Formula & Symmetry & Method & Remark & Magnetization M [Bohr magnetons per atom] \\
\hline
VTe & P4/nmm, no. 129 & r2SCAN+rVV10 & - & 0.00 \\
MgNiAl6V8O32 & R3, no. 146 & r2SCAN+rVV10 & - & 0.00 \\
Ru7RhPt2 & R3m, no. 160 & r²SCAN & - & 0.00 \\
Ca2TiVO6 & P21/c, no. 14 & HSE06 & the magnetic order is undecided & 0.10 \\
Ag3SiO4 & R3c & r²SCAN & - & 0.11 \\
TaW2CoB3 & Cmcm, no. 63 & r²SCAN & the magnetic order is undecided & 0.08 \\
NiAlF7 & P21, no. 4 & r2SCAN+rVV10 & - & 0.00 \\
Cd3Be12PoTe14 & Imm2, no. 44 & r2SCAN+rVV10 & - & 0.00 \\